Simulation summary

* second transition state in the aqueous cleavage of the Ge-F bond of [GeF4-F]⁻ by OH⁻, 3 further explicit waters, etchant at 1 mol/L, associative path; at this point: Ge-F breaks: ωB97M-V/SMD//B3LYP-D4 (remark: continuum solvation is poor at so high a charge) Ge-F Wiberg bond order (bond to the leaving group) 0.07, intrinsic atomic orbital charge on the central Ge 1.87 e, intrinsic atomic orbital charge on the leaving F -0.67 e